r2SCAN+rVV10 gives Y3AlC3 (Pmma, #51) a maximum ρλ over the transport axes of 45.8 ×10⁻¹⁶ Ω m². DFT-r2SCAN predicts that La3Si2 (P4/mbm, #127) has a maximum ρλ over the transport axes of 31.2 ×10⁻¹⁶ Ω m² and a spin polarization of the current of -2 %.